Simulation summary

ordered Hf$_{0.5}$Zr$_{0.5}$O$_{2}$ [Pc], ($\mathrm{La_{Zr}}$ + $\mathrm{Va_{O}}$) complex, polar orthorhombic phase, Hf and Zr in alternate (001) planes, charge 0, spin 1/2, on the O site with 1 Hf and 2 Zr at a mean 2.11 Å, about C1 symmetry, nucleus: O with 2 Hf at 2.05 to 2.13 Å and 1 Zr at 2.17 Å, 2.13 Å from the atom with the most spin; HSE06 hybrid DFT; ¹⁷O A$_{iso}$ -7.42 MHz; anisotropic part b of the ¹⁷O hyperfine interaction (A∥ = a$_{iso}$ + 2b) -1.68 MHz; quadrupolar coupling constant χ of oxygen-17 2.34 MHz; nuclear quadrupole coupling asymmetry η 0.56; spin density integrated over the atom's Voronoi cell 0.034 electrons; s-orbital spin population in the atom's PAW sphere 0.001 electrons
zircon-type ZrSiO$_{4}$, ($\mathrm{Y_{Zr}}$ + $\mathrm{Va_{O}}$) complex, charge 0, spin 1/2, about Cs symmetry, nucleus: O with 1 Si at 1.61 Å and 2 Zr at 2.15 to 2.30 Å, 1.61 Å from the atom with the most spin, mean of 2 alike; HSE06 hybrid DFT (remark: this charge is never the stable one); ¹⁷O A$_{iso}$ -31.2 MHz; anisotropic part b of the ¹⁷O hyperfine interaction (A∥ = a$_{iso}$ + 2b) -9.57 MHz; quadrupolar coupling constant χ of oxygen-17 -3.04 MHz; nuclear quadrupole coupling asymmetry η 0.68; spin density integrated over the atom's Voronoi cell 0.056 electrons; s-orbital spin population in the atom's PAW sphere 0.004 electrons
sinoite (Si$_{2}$N$_{2}$O), ($\mathrm{Al_{Si}}$ + $\mathrm{O_{N}}$) complex, charge -1, spin 1/2, about C1 symmetry, nucleus: O with 2 Si at 1.62 to 1.63 Å, 1.62 Å from the atom with the most spin; DD-PBE0 on HSE06 geometries (remark: this charge is never the stable one); ¹⁷O A$_{iso}$ -40.2 MHz; anisotropic part b of the ¹⁷O hyperfine interaction (A∥ = a$_{iso}$ + 2b) -14.2 MHz; quadrupolar coupling constant χ of oxygen-17 -4.58 MHz; spin density integrated over the atom's Voronoi cell 0.086 electrons
MgO, $\mathrm{Pt_{Mg}}$, charge +1, spin 1/2, about D4h symmetry, nucleus: O with 5 Mg at 2.02 to 2.11 Å and 1 Pt at 2.26 Å, 2.26 Å from the atom with the most spin, mean of 2 alike; HSE06 hybrid DFT; ¹⁷O A$_{iso}$ -99.4 MHz; anisotropic part b of the ¹⁷O hyperfine interaction (A∥ = a$_{iso}$ + 2b) -26.9 MHz; quadrupolar coupling constant χ of oxygen-17 -2.91 MHz; nuclear quadrupole coupling asymmetry η 0.00; spin density integrated over the atom's Voronoi cell 0.160 electrons; s-orbital spin population in the atom's PAW sphere 0.012 electrons
monoclinic HfO2 [P21/c], Se on O's site, charge +3, spin 1/2, on the O site with 3 Hf at a mean 2.08 Å, about C1 symmetry, nucleus: O with 3 Hf at 2.07 to 2.16 Å, 2.53 Å from the atom with the most spin; PBEsol on HSE06 geometries (remark: this charge is never the stable one); ¹⁷O A$_{iso}$ -26.7 MHz; anisotropic part b of the ¹⁷O hyperfine interaction (A∥ = a$_{iso}$ + 2b) -17.5 MHz; quadrupolar coupling constant χ of oxygen-17 1.54 MHz; spin density integrated over the atom's Voronoi cell 0.116 electrons
anatase TiO$_{2}$ [I4$_{1}$/amd], substitutional vanadium impurity at the titanium site, charge 0, spin 1/2, about Cs symmetry, nucleus: O with 1 V at 1.77 Å and 2 Ti at 2.05 to 2.07 Å, 1.77 Å from the atom with the most spin; HSE06 hybrid DFT; ¹⁷O A$_{iso}$ 8.06 MHz; anisotropic part b of the ¹⁷O hyperfine interaction (A∥ = a$_{iso}$ + 2b) 1.79 MHz; quadrupolar coupling constant χ of oxygen-17 -1.66 MHz; nuclear quadrupole coupling asymmetry η 0.14; spin density integrated over the atom's Voronoi cell -0.040 electrons; s-orbital spin population in the atom's PAW sphere -0.001 electrons
α-Al2O3 [R-3c], Ir on Al's site, charge -3, spin 1/2, about C1 symmetry, nucleus: O with 4 Al at 1.79 to 2.08 Å, 2.84 Å from the atom with the most spin; DD-PBE0 on HSE06 geometries (remark: this charge is never the stable one); ¹⁷O A$_{iso}$ -8.75 MHz; anisotropic part b of the ¹⁷O hyperfine interaction (A∥ = a$_{iso}$ + 2b) -2.16 MHz; quadrupolar coupling constant χ of oxygen-17 2.92 MHz; spin density integrated over the atom's Voronoi cell 0.010 electrons
m-ZrO$_{2}$, ($\mathrm{Nb_{Zr}}$ + $\mathrm{F_{i}}$) complex, charge +1, spin 1/2, about C1 symmetry, nucleus: O with 1 F at 2.11 Å, 3 Zr at 2.20 to 2.25 Å and 1 O at 2.25 Å, with the most spin; HSE06 hybrid DFT (remark: a lower, rearranged state exists); ¹⁷O A$_{iso}$ -62.2 MHz; anisotropic part b of the ¹⁷O hyperfine interaction (A∥ = a$_{iso}$ + 2b) -117 MHz; quadrupolar coupling constant χ of oxygen-17 -11.8 MHz; nuclear quadrupole coupling asymmetry η 0.18; spin density integrated over the atom's Voronoi cell 0.736 electrons; s-orbital spin population in the atom's PAW sphere 0.013 electrons